We ran DFT-PBE on Si substituting for Ge in HfZrGe2S2 in P4mm (12.5% Si) (remark: doubtful) and found that its density of states N(E) averaged over approximately E_F ± 0.4 eV is 0.198 states/eV per atom.